DFT results

At the DFT-r2SCAN level, V6PtAl (Pm-3) shows an elastic constant (C12) of 78.5 GPa.
According to DFT-r2SCAN, LaNi2Pt3 (P6/mmm) has an elastic constant (C12) of 130 GPa.
At the DFT-r2SCAN level, Ca11Re4O24 (I4_1) shows an elastic constant (C16) of -9.0 GPa.
According to DFT-r2SCAN, Ni3Rh2B2 (C2/m) has an elastic constant (C35) of 3.6 GPa.
According to DFT-r2SCAN, SrRhPdSb2 (P4/nmm) has an elastic constant (C66) of 27.2 GPa.
According to r2SCAN+rVV10, Y6AuTe2 (Pnma) has an elastic constant (C55) of 21.5 GPa.
At the DFT-r2SCAN level, Ta5Mo4Co (P4/mmm) shows an elastic constant (C44) of 50.0 GPa.
According to DFT-r2SCAN, MoPt6Ag (P4/mmm) has an elastic constant (C11) of 342 GPa, an elastic constant (C12) of 193 GPa, an elastic constant (C13) of 208 GPa, an elastic constant (C33) of 324 GPa, an elastic constant (C44) of 108 GPa and an elastic constant (C66) of 99.5 GPa.
At the DFT-r2SCAN level, CrMnAl (I4mm) (remark: elastically unstable) shows an elastic constant (C11) of 72.7 GPa.
According to DFT-r2SCAN, Ti3PdN (Imma) has an elastic constant (C55) of 50.7 GPa.
At the DFT-r2SCAN level, Ag4ZnPd3O8 (C2/m) shows an elastic constant (C44) of 11.3 GPa, an elastic constant (C15) of 3.5 GPa, an elastic constant (C25) of 3.4 GPa and an elastic constant (C35) of 8.0 GPa.
At the DFT-r2SCAN level, Pd6In2B (P4/mmm) shows an elastic constant (C44) of 45.4 GPa and an elastic constant (C66) of 13.2 GPa.
According to DFT-r2SCAN, ZnRhTeO6 (P-31c) has an elastic constant (C15) of -16.4 GPa.
According to DFT-r2SCAN, Mg7Rh2Sn2 (Immm) has an elastic constant (C44) of 12.0 GPa.
According to DFT-r2SCAN, ScTi2ZnN (P4/mmm) has an elastic constant (C66) of 86.5 GPa.
According to DFT-r2SCAN, Mg8RuGa2 (C2/m) has an elastic constant (C46) of -1.5 GPa.
According to DFT-r2SCAN, Mn2N (dimanganese nitride) (Cmcm) has an elastic constant (C44) of 105 GPa, an elastic constant (C55) of 59.1 GPa and an elastic constant (C66) of 106 GPa.
According to DFT-r2SCAN, CoPd2Te4 (C2/m) has an elastic constant (C46) of 2.4 GPa.
At the DFT-r2SCAN level, CaIn(PO4)2 (C2/m) shows an elastic constant (C46) of 3.0 GPa.
At the DFT-r2SCAN level, LaNiZnSn2 (P4/nmm) shows an elastic constant (C44) of 12.6 GPa.
According to DFT-r2SCAN, La6NiRhIn2 (P-1) has an elastic constant (C24) of 0.5 GPa, an elastic constant (C25) of 0.9 GPa, an elastic constant (C26) of 1.9 GPa, an elastic constant (C34) of 1.6 GPa, an elastic constant (C35) of 0.2 GPa and an elastic constant (C36) of -0.9 GPa.
At the DFT-r2SCAN level, Ag4GaAl8 (Pm) shows an elastic constant (C44) of 24.6 GPa, an elastic constant (C55) of 18.8 GPa, an elastic constant (C15) of 4.7 GPa and an elastic constant (C25) of 3.1 GPa.
At the DFT-r2SCAN level, Mn2CrSi (Fm-3m) (remark: elastically unstable) shows an elastic constant (C11) of 10.0 GPa and an elastic constant (C44) of 40.9 GPa.
At the DFT-r2SCAN level, MnFe2Al3 (Pmmm) shows an elastic constant (C11) of 296 GPa, an elastic constant (C12) of 94.4 GPa, an elastic constant (C13) of 2.8 GPa, an elastic constant (C22) of 167 GPa, an elastic constant (C23) of 93.6 GPa and an elastic constant (C33) of 295 GPa.